formula; space group; theory; result
NiSi2Ta2; No. 71; optPBE-vdW; DOS within ~0.2 eV of EF 0.255 states/eV per atom
GaIn3S2Te4; No. 1; DFT-r2SCAN; mean atomic volume 33.2 Å3/atom
antiperovskite Co4N; -; PBEsol+SOC; magnetic moment per atom 1.25 μB/atom
CN2Ti2V; No. 44; DFT-HSE06; computed band gap 0.00 eV
BaP2Pd2Sr; No. 164; revTPSS; ΔHf -0.94 eV per atom
RhTaTiV; No. 216; PET-OMAD-S (machine-learned potential); "Hill-averaged shear modulus GH 57.68 GPa; polycrystalline Young's modulus (Hill) 156.7 GPa; c11 303.0 GPa; c12 125.8 GPa; c44 42.98 GPa; νH 0.359"
Zn3Pt6CoNi2; C2/m; DFT-PBEsol; K0 222 GPa
AlGaSrTe4; No. 125; r²SCAN+D3(BJ); mean atomic volume 32.8 Å3/atom